Simulation summary

| Formula | Space group | Case | Functional | Remark | Result |
|---|---|---|---|---|---|
| AgCuIn₄ | Fmmm | Li_Cu center, 1 of 4 replaced | DFT (r2SCAN) | - | substitution energy E_sub -0.5 eV |
| Sc3MnS4 | Pm-3m | - | PET-OMat-S (machine-learned potential) | doubtful: the cell and its end members may not have kept one structure | ΔE_mix vs. Fm-3m ScS and Fm-3m MnS -7.263 meV per atom |
| AlGa₆Sb₇ | P1 | Va_Ga (q = 0) center (site 3 of 6), cell size N_atoms = 28 | DFT (r2SCAN) | - | mean outward relaxation of the nearest neighbours around the defect -0.244 Å; maximum host-atom displacement 0.280 Å |
| CaCrP2O7 | P-1 | neutral O vacancy (site 2 of 7), 44-atom cell | DFT (LDA) | not the ground state | calculated widest DOS gap near the Fermi level E_F 0.759 eV; calculated energy gap between occupied and unoccupied states 0.759 eV |
| YPb3 | Pm-3m | - | optB88-vdW | - | bulk elastic modulus 49 GPa |
| MoV₃ | Cmcm | - | DFT (LDA) | - | density of states N(E) averaged over approximately E_F ± 0.2 eV 1.347 states/eV per atom |
| (100) Ba₃LaO₄ surface | I4/mmm | slab thickness = 10.7 Å | DFT-PBEsol | - | WF 2.2 eV |
| (010) strontium metasilicate surface | Pna2₁ | slab thickness = 22.5 Å | DFT (LDA) | - | ionisation energy 5.4 eV |
| NbRh3 | Pm-3m | (311) surface, 4.6 Å film | DFT (LDA) | - | calculated bandgap 0.0 eV |
| Ga₄InTe₇ | Pmn2₁ | - | DFT-PBEsol | - | calculated widest DOS gap near the Fermi level E_F 0.850 eV; calculated energy gap between occupied and unoccupied states 0.000 eV |
| Co₄RuSi₅ | P4/mmm | Cu_Co center (next to 5 Co, 1 Ru and 8 Si), 1 of 16 replaced | PET-OMat-S (machine-learned potential) | - | substitution energy E_sub 1.6 eV |
| CoSe₂Ti₆ | P31m | Va_Ti (q = 0) center (11-fold site), cell size N_atoms = 27 | DFT (r2SCAN) | - | mean outward relaxation of the nearest neighbours around the defect -0.039 Å; maximum host-atom displacement 0.117 Å |
| CuLi₁₄MnO₉ | P3 | - | DFT (r2SCAN) | doubtful: the run may have ended in a false, metastable or unconverged electronic or spin state | density of states N(E) averaged over approximately E_F ± 0.4 eV 0.290 states/eV per atom; spin polarisation in the vicinity of the Fermi level -5.85 %; max. atomic spin moment m_s 3.598 μ_B; ΔE_mix vs. P-3 Li₁₄Mn₂O₉ and P-3 Li₁₄Cu₂O₉ -4.616 meV per atom |
| AgCu6In | P-6m2 | neutral C interstitial, 24-atom cell | DFT (r2SCAN) | - | density of states N(E) averaged over approximately E_F ± 0.4 eV 0.264 states/eV per atom |
| Zr4GaSnN2 | P-6m2 | - | HSE12s | - | density of states N(E) averaged over approximately E_F ± 0.4 eV 0.340 states/eV per atom |
| Cu3BiSe4 | Pmn21 | - | r2SCAN+D3(BJ)+SOC | doubtful: it includes the strain energy of another functional's geometry | enthalpy of formation -0.2 eV per atom |
| (110) AgCuHfIn surface | F-43m | slab thickness = 13.8 Å | MS1 | doubtful: the cells may differ in a second way, such as a distortion that only some of them made, so their differences needn't come from the stated change | density of states N(E) averaged over approximately E_F ± 0.2 eV 0.416 states/eV per atom |
| CuGa2AsSe2 | Cmc21 | (010) surface, 3.4 Å film | HSEsol | - | calculated direct band gap 2.472 eV |
| Mn₂NPd | C2/m | - | DFT-PBEsol | - | density of states N(E) averaged over approximately E_F ± 0.4 eV 0.695 states/eV per atom; max. atomic spin moment m_s 2.533 μ_B |
| (001) indium niobate surface | P2/c | slab thickness = 5.1 Å | optB86b-vdW | - | ionisation energy 7.1 eV |
| Cd₃HgS₂SeTe | Amm2 | - | PET-OMat-S (machine-learned potential) | - | enthalpy of formation -0.5 eV per atom |
| S₃Sb₄Te₃ | Cm | - | rev-vdW-DF2 | - | unit cell dimension a 7.129 Å; cell parameter along the b axis 4.112 Å; length of lattice vector c 19.43 Å; ρ_calc 5.677 g/cm^3; mean nearest-neighbour (NN) spacing 2.855 Å; avg. distance from S to its 3 NNs 2.724 Å |
| PtSe₄Sn | - | freestanding sheet | WC | - | calculated widest DOS gap near the Fermi level E_F 0.785 eV; calculated energy gap between occupied and unoccupied states 0.785 eV |
| Hf₄S₁₀Sn | C2/m | - | r2SCAN+D3(BJ) | - | average electron effective mass 0.57 m₀ |